According to r2SCAN+rVV10 with PBEsol's Born charges and ε∞, Ruddlesden-Popper Sr4Ti3O10 with 2 K for Sr and 2 Ta for Ti in 2 formula units (lowest arrangement found, stress-free, space group C2, the ideal Ruddlesden-Popper cell's axes a ≤ b, single domain at 0 K and fixed strain) (remark: this method missed its lab check; the Ruddlesden-Popper cell can't hold tilts that may lower it; the cell is polar, so this may be a frozen ferroelectric's response) has a large-signal permittivity along a over ±1 MV/cm of 93.9, a Pa(1 MV/cm) − Pa(0) of 8.23 μC cm⁻² and a dielectric energy density under a field of 1 MV/cm applied along a of 3.75 J/cm³.
According to DFT-PBEsol, perovskite BaZrO3 with 1 Sc for Zr and 1 Nb for Zr in 8 formula units (lowest arrangement found, stress-free, space group C2/m, pseudocubic axes a ≤ b ≤ c, single domain at 0 K and fixed strain) (remark: not checked against measurements) has a relative permittivity εr in the c direction from the D–E chord between ±1 MV/cm of 75.4, an induced polarization along c at 1 MV/cm of 6.59 μC cm⁻² and an energy-storage density W at E = 1 MV/cm (E ∥ c) of 3.15 J/cm³.
At the DFT (LDA) level, a (001)-oriented rock-salt MgO/ZnO superlattice (2:2 cation-plane layering, stress-free cell, P4/nmm symmetry, pc axes with a ≤ b, single domain at 0 K under fixed strain) (remark: not checked against measurements; r2SCAN+rVV10 misses the rise in permittivity seen in real (Be,Mg)O films) shows an out-of-plane dielectric constant between fields of ±1 MV/cm of 14.0, an electric-field-induced polarisation along the stacking direction at 1 MV/cm of 1.15 μC cm⁻² and a stored energy density at an out-of-plane field of 1 MV/cm of 0.58 J/cm³.
At the DFT (LDA) level, a (111)-oriented rock-salt SrO/BaO superlattice (repeat unit of 3 + 1 cation layers, cell fully relaxed in R-3m, pseudocubic a, b, c from shortest to longest, fixed-cell monodomain response at 0 K) (remark: not checked against measurements) shows an out-of-plane dielectric constant between fields of ±1 MV/cm of 24.2, an electric-field-induced polarisation along the stacking direction at 1 MV/cm of 2.05 μC cm⁻² and a stored energy density at an out-of-plane field of 1 MV/cm of 1.03 J/cm³.